Simulation summary

Zn2Rh3Sb [P-3m1, No. 164] (uniaxial [11-20] strain of -2.4%) was studied in DFT-r2SCAN, where its D(E) averaged from about 0.2 eV below to about 0.2 eV above EF equals 0.355 states/eV per atom.

Within GAM, Nb2Co2In [P4/mbm] (+3% uniaxial strain along [100]) is found to have a D(E) averaged from about 0.2 eV below to about 0.2 eV above EF of 0.830 states/eV per atom, a strain-induced change in total energy of 7.576 meV/atom and a σ (uniaxial, tension positive) of 5.254 GPa.